Calculations on the barium thorium sulfide Ba2ThS6 (P42/nmc) with r2SCAN+rVV10 with the gap of HSE06, with independent particles yield a largest principal static electronic refractive index n(0) of 2.35 and an oscillator energy in the single-oscillator model of refractive index dispersion of 6.5 eV. Calculations on the Sc-Rh-Al compound Sc2RhAl (Fm-3m) (spin-orbit: if heavy) with r²SCAN yield a logarithmic average phonon frequency ω_log in r2SCAN, including any spin-orbit correction of 13.0 meV, a London magnetic penetration depth of the defect-free crystal (r2SCAN plus any SOC correction) of 55 nm, a coherence length ξ of the defect-free superconductor from r2SCAN, with any correction for spin-orbit interaction of 4679 nm and a λ⟨ω²⟩ (r2SCAN, with any SOC correction) of 121 meV². With r²SCAN, we obtain for the titanium vanadium silicide Ti3V2Si3 (P63/mcm) a maximum on-site magnetic moment of 0.73 μ_B, a Js of 0.00 T, a magnitude of the spin polarization at the Fermi level of 0.00 % and an energy advantage of parallel spin alignment over the best alternative arrangement of -16 meV per magnetic atom. With r2SCAN+rVV10, we obtain for cubic antiperovskite Ca3PN (110) (remark: may be polar) a specific surface energy of 1.9 J/m2. Calculations on wurtzite CdTe (temperature: 300) with Boltzmann equation in the hybrid HSE06 yield a mean phonon thermal conductivity at 300 K from Boltzmann transport with the HSE06 hybrid functional of 5.66 W/(m K), a LTC in the most thermally resistive direction at 300 K from the phonon Boltzmann equation at the HSE06 level of 5.40 W/(m K), a lattice thermal conductivity anisotropy ratio κ_max/κ_min at 300 K (BTE, HSE06) of 1.15, an avg. phonon linewidth/frequency (300 K, BTE, HSE06) of 2.21 % and an off-diagonal fraction κOD/κL at 300 K from phonon Boltzmann transport at the HSE06 level of 0.80 %. When CdTe (zincblende, F-43m) is measured, the thermal conductivity is 0.0628 W/(cm K) (approximate). With r²SCAN, we obtain for the (100) surface plane of niobium rhodium antimonide NbRhSb (Pnma) a specific surface energy of 0.9 J/m2. Calculations on the indium sulfide InS (Pnnm) with Slack's formula on r2SCAN's elastic constants yield a lattice thermal conductivity at 300 K from the Slack model of 3.2 W/(m K). Calculations on the lanthanum palladium oxide LaPdO3 (Pnma) with r²SCAN yield a calculated density of 7.49 g/cm3, a ΔE vs. competing phases of 41 meV per atom, an energy of cohesion of 5.46 eV per atom and a N(EF) of 0.33 per eV per atom. With r²SCAN, we obtain for the palladium germanide Pd4Ge (P-421c) a calculated density of 10.75 g/cm3, a ΔE vs. competing phases of 66 meV per atom, an energy of cohesion of 4.35 eV per atom and a N(EF) of 0.41 per eV per atom. Calculations on the magnesium zinc sulfide MgZn2S3 (Cmc21) with the try's gap plus its shift to 300 K, by r2SCAN's harmonic phonons, and in part a learned potential's expansion of a structure that it relaxed and DFT didn't yield a renormalised energy gap at 300 K based on r2SCAN phonons of 2.95 eV. With Meep, on r2SCAN+rVV10, we obtain for CsAuP (Cmce) (gap: own, wavelength: 193, period: 100, width: 30, height: 150) a 193 nm extinction ratio as a wire-grid polarizer of 13.7 dB and a wire-grid transmission for the passed polarisation at 193 nm of 25 %. Calculations on the rubidium sodium telluride Rb3NaTe2 (Pmn21) with HSE06 yield a computed energy band gap of 2.5 eV. Calculations on B20 RuGe (P213) with a calculation of effective masses (r2SCAN on HSE06's structure, without spin-orbit coupling) yield a splitting between the top two valence bands at the VBM of 0.37 eV. With r2SCAN+rVV10, we obtain for Zn2TeSe (P3m1) an average volume per atom of 25 A^3/atom. With Boltzmann equation in r2SCAN+U, we obtain for the nickel tantalum oxide Ni4Ta2O9 (P-3c1) a proportion of κ_lat due to intermode phonon tunnelling at 300 K (Boltzmann transport, r²SCAN+U) of 5.44 % and an average phonon linewidth-to-frequency ratio at 300 K from the Boltzmann transport equation with r2SCAN+U of 2.10 %. Calculations on the sodium hafnium nitride NaHf4N5 (Immm) with PBEsol yield an intrinsic resistivity at 300 K of 36 μΩ-cm.